Simulation summary

crystal, symmetry, system, functional, remark, calculated band gap [eV], measured
ZrSnS₄, -, 2D sheet, PBE, -, 0.19, -
orthorhombic perovskite TiBaO₃, -, -2% biaxial strain parallel to (001), PBE, -, 2.36, "unstrained TiBaO3 (tetragonal, P4mm): band gap 3.2 eV"
WMoO6, P4mm, -1.5% biaxial strain in the (001) plane, PBEsol, doubtful: the gap is so narrow that the bands may be crossed or inverted, 0.13, -
trigonal Al₂InN₃, P3m1, -, HSE06, -, 2.21, -
cubic LuMg, Pm3̄m, -, vdW-DF-cx, -, 0.00, -
trigonal Sn₂TiS₃Se₃, P3m1, 0.5 GPa, PBEsol, -, 0.00, -
PbO, -, 2D sheet, HSE03, -, 3.16, -
rhombohedral TiSiC₂, R3m, -1.6% [0001] uniaxial strain, HSE06+D3(BJ), -, 2.11, -